Computed values

Formula & Symmetry & System & Theory & Remark & Result \\
\hline
MgCdSeTe & R3m & (11-20) surface, 6.6 Å film & PBEsol & - & CBM depth below vacuum 3.61 eV \\
In1 O4 W1 & #65 & (010)-oriented surface, 14.1 Å film & r²SCAN & - & surface energy σ 0.81 J m-2 \\
Bi1 Ca2 K2 Sb1 & #99 & neutral Sb on the Bi site, 24-atom cell, from the pure elements & MACE-MPA-0 (machine-learned potential) & - & formation enthalpy -0.30 eV \\
Au1 K2 Sb1 & #63 & Mg incorporated on the Au sublattice, 1 in 8 & r²SCAN & doubtful & substitution energy 0.80 eV \\